DFT results

With PBE, we obtain for a (11-20) slab of KTiSe₂ [R3m] (t_film = 5.6 Å) a net spin moment of 0.1 μB/atom. Calculations on ordered Cs₀.₅K₁.₅PO₃F [Pmn2₁] with r²SCAN yield a V/N of 18 Å^3/atom. Calculations on Cs₃ScV₂O₈ [P-3m1] with PBE yield a cell parameter a of 5.974 Å, a c-axis length of 8.472 Å, a calculated density of 4.272 g/cm^3, a mean nearest-neighbor separation of 2.064 Å and a mean nearest-neighbour (NN) distance of cesium for a coordination number of 7 of 3.235 Å. With WC, we obtain for InAlBAs₃ [P3m1] (remark: doubtful: it includes the strain energy of another functional's geometry) an E_form of 0.0 eV/atom. Calculations on ordered AlSb₀.₅As₀.₅ [P-4m2] with SCAN yield an E_form of -0.4 eV/atom. Calculations on a (11-20) slab of Ni₂AuIn₂ [P3m1] (t_film = 6.4 Å) with r²SCAN yield a work function Φ of 4.5 eV. Calculations on a (10-10) slab of MoGe [P6/mmm] (t_film = 10.9 Å) with PBE yield an electronic DOS in a window of about ±0.2 eV centered on the Fermi energy of 0.592 states/eV per atom. Calculations on In₅Sb₄Bi [Imm2] with PBEsol yield a K_0 of 41 GPa. With r²SCAN+rVV10, we obtain for a sheet of InGaSe2 [Cm] (1 layer) (remark: doubtful) an electron affinity χ of 3.5 eV. With PBE, we obtain for a Cd substitutional on Al (next to 8 Al, 1 Nb, 1 Ta and 2 Ti) in TiTaNbAl₉ [Fmm2] (site fraction 1/27) an electronic DOS in a window of about ±0.4 eV centered on the Fermi energy of 0.307 states/eV per atom. Calculations on a (11-20) slab of HfZrTiN₃ [P3m1] (t_film = 7.8 Å) with r²SCAN yield a mean nearest-neighbor separation of 2.096 Å, a geometric slab thickness excluding atomic radii of 6.295 Å and a shortest interatomic contact of 1.978 Å. Calculations on YSc₂InN₄ [I-4m2] with PET-MAD-S 1.6+D3(BJ) (machine-learned potential) yield a V/N of 12 Å^3/atom.